First-principles data

rev-vdW-DF2//r²SCAN+rVV10 predicts that the reaction O-H* + (O)2Hf(NMe2)2* → (O)3Hf(NMe2)* + HNMe2 (later ligand exchange; following O-H* + Hf(NMe2)4 → O-Hf(NMe2)3* + HNMe2 and then O-H* + O-Hf(NMe2)3* → (O)2Hf(NMe2)2* + HNMe2; the grafted Hf is bonded to four O of the surface) on hydroxylated m-HfO2(-111) with 2.3 terminal and 2.3 bridging OH groups per nm² (1.31 nm² cell) (remark: r2SCAN+rVV10 missed its lab check on barriers; may be largely strain; the path ends above the lowest product, and the step's own rise may be far lower) has an overall kinetic barrier for reaction and desorption (largest cumulative climb between any state and a later one) of 1.82 eV.

r2SCAN predicts that an As vacancy in the interface region of Al2O3 on As-terminated GaAs(001) (3.6 Å into the GaAs from interface 1, the upper As-terminated (001) face of GaAs against Al2O3, at a site bonded to 4 Ga, Fermi level at the VBM of GaAs, against grey As) (remark: one site in one model; not checked against measurements) has a formation energy (q = +3) of 3.37 eV and a formation energy (q = +2) of 3.36 eV.

HSE06 gives the (S_N + Zr_Al) complex in aluminum nitride (AlN) (in its lowest form at each charge) (remark: not checked against measurements) a formation enthalpy change ΔH_f of the defect (q = -1, E_F = E_VBM) at -1.5% hydrostatic volumetric strain of 458 meV, a strain-induced shift in formation energy under -2% in-plane biaxial strain on (001), q = -1, E_F = E_VBM of 989 meV, a ΔE_form (-1% strain, uniaxial stress ∥ [100], q = -1, E_F at VBM, most stable orientation) of 163 meV and a ΔE_form (+1% strain, uniaxial stress ∥ [100], q = -1, E_F at VBM, most stable orientation) of -203 meV.

r²SCAN on r²SCAN+rVV10 geometries gives a surface O atom (bonded to H and Si, and to Hf of the adsorbate; level with the adsorbate-free surface's top heavy atom; one of 2 alike) beside intact adsorbed HfCl4 on Si(111)–OH (one Si–OH bond on each surface Si) (coverage 0.87 per nm²) (remark: an idealized termination) an O Bader charge (ground state) of -1.48 e and a Q_Bader of O (final state, incl. core-hole charge) of -1.09 e.